compound & space group & method & width of the hyperbolic region [eV] & average interband contribution to Im(ε) in the 800–2500 nm range \\
\hline
Sc6FeS2 & P-62m & r2SCAN meta-GGA & 0.00 & 33 \\
CuGa & P6/mmm, hexagonal & r2SCAN meta-GGA & 0.00 & 41 \\
Y5PtAg4 & P4/mmm, tetragonal & r2SCAN meta-GGA & 0.00 & 26 \\
Zr4SnS8 & R-3m, rhombohedral & r2SCAN meta-GGA & 0.73 & 1.8 \\
Ca2IrPtZn & Imm2 & r2SCAN meta-GGA & 0.00 & 20 \\
LaNi2Ir & R3m & r2SCAN meta-GGA & 0.00 & 36 \\
TiTa14Nb & Cmmm, orthorhombic & r2SCAN meta-GGA & 0.00 & 16 \\
BaLa5In6 & P2/m, monoclinic & r2SCAN meta-GGA & 0.00 & 36 \\